Formula	Case	Method	Remark	Result
amorphous InGaZnO4 with a low mass density of 4.75 g cm⁻³	In atom (neighbours O at 2.05, 2.06, 2.07, 2.12 and 2.56 Å; nearest metal Ga at 3.07 Å; 2.69 Å from the defect) at interstitial H (charge 0; as H on metal; nearest metals Zn at 1.8 Å, Zn at 1.8 Å, In at 2.7 Å, Ga at 2.9 Å and In at 3.1 Å)	LAK on r2SCAN geometries	a learned potential made the glass; the structure isn't a minimum in HSE06; the isotropic part lacks core polarization; this form is never the stable one in HSE06	A_iso(¹¹⁵In) -50.2 MHz; ¹¹⁵In A-tensor principal value (smallest by absolute value) -48.7 MHz; A_mid(¹¹⁵In) (hyperfine principal value of intermediate magnitude) -49.2 MHz; ¹¹⁵In hyperfine coupling tensor principal component (largest in magnitude) -52.8 MHz
reaction MoOCl4(g) + 11/4 SiH3CH3(g) → MoSi2(s) + 3/4 SiCl4(g) + CO(g) + 17/4 H2(g) + 7/4 CH4(g) + HCl(g)	-	CCSD(T) with measured sublimation enthalpies and rev-vdW-DF2's formation energy of the solid	-	ΔH_298K for the reaction -3.63 eV
overall reaction RuF5(g) + (5/2) SiH(CH3)3(g) → Ru(s) + (5/2) SiF(CH3)3(g) + (5/2) HF(g)	-	r2SCAN+rVV10//rev-vdW-DF2	this method missed its lab check, putting depositions too far uphill	reaction energy (electronic) -7.72 eV; reaction free energy ΔG(T = 200 °C, p_i = 1 bar for each gas) -8.39 eV; reaction free energy ΔG(T = 300 °C, p_i = 1 bar for each gas) -8.55 eV; reaction free energy ΔG(T = 400 °C, p_i = 1 bar for each gas) -8.72 eV
zinc-blende SiC	N substituting for C (N_{C}), lowest-energy structure taken separately for each charge	HSE06	not checked against measurements	one third of the trace of the isotropic elastic dipole tensor, Tr(P)/3, in the +1 charge state with the Fermi energy at the valence-band edge (positive if the defect expands the lattice) -4.1 eV
a free-standing (100) film of 2 cation layers cut from α-PbO2-type (Pbcn) TiO2	indexed on a 4.5 × 5.5 × 4.9 Å cell, bare	r2SCAN+rVV10	not checked against measurements; the film left that phase as it relaxed, and what it became depends on the search; the k-mesh can miss a band edge	IP (average of both sides) 8.23 eV; electron affinity χ (two-surface average) 4.67 eV; theoretical VBM–CBM gap (counting any surface states) 3.56 eV
a free-standing (010) film of 6 cation layers cut from monoclinic (P21/c) HfO2	bare	PBEsol on r2SCAN+rVV10 geometries	not checked against measurements	surface formation energy (mean of both faces) 1.48 J m⁻²; ΔE vs. bulk monoclinic (P21/c) 405.1 meV per cation; magnitude of the vacuum potential step across the slab 0.00 eV
gas-phase reaction Al(nPr)3 → Al(nPr)2 + nPr	-	r2SCAN-D4//PBE0-D3(BJ)	not checked against measurements	bond dissociation enthalpy at 298 K 297.7 kJ mol⁻¹
glassy In2O3	O atom (bonded to 4 In; 3.58 Å from the defect) at an O vacancy holding one H (charge +1; as H on metal; the missing O was bonded to 3 In; nearest metals In at 1.9 Å, In at 2.0 Å, In at 2.9 Å, In at 3.6 Å and In at 3.7 Å)	r2SCAN	not checked against measurements; a learned potential made the glass; without the cell's charged background, about 0.2 eV higher per unit of positive charge; with the core hole its sign may differ	initial-state oxygen 1s core-electron binding energy minus its mean value in the film without defects -0.07 eV; O 1s binding energy shift in the initial-state approximation, relative to the same atom without the defect -0.01 eV
first transition state in the aqueous cleavage of the Si-O bond of Si(CH3)(OCH3)(CH2OC(O)(C(CH3)(=CH2)))-OCH3 by OH⁻	3 further explicit waters, etchant at 1 mol/L, associative path; at this point: Si-O forms	B3LYP-D4/C-PCM	-	Si-O bond distance (bond to the leaving group) 1.692 Å; imaginary-mode frequency ν_i (magnitude) 89 cm^-1; bond-forming Si–O distance 2.548 Å; angle between the forming bond and the leaving-group bond 176 deg
clean (0001)-oriented α-Al2O3 surface	C atom (bonded to 3 H and C; C-C 1.48 Å) of intact adsorbed acetone, at a coverage of 0.73/nm²	r2SCAN ΔSCF on r2SCAN+rVV10 geometries	-	C 1s core-level binding energy (CLBE, from the surface's pre-adsorption vacuum level, aligned to one measured peak) 290.92 eV
In-Ga-O in the amorphous phase (In:Ga at. ratio 3:1)	O atom (bonded to 4 In at 2.22 to 2.31 Å), quenched, defect-free, sample ID 1	r2SCAN	such values missed their lab check; a learned potential made the glass	¹⁷O quadrupole coupling constant (C_Q) 1.38 MHz; electric field gradient asymmetry parameter 0.13
the reaction HN(CH3)2* → N(CH3)2* + H* on Mo/N-terminated β-Mo2N(001)	-	r2SCAN+rVV10//rev-vdW-DF2	not checked against measurements	ΔE of reaction with adsorbates at infinite separation -0.07 eV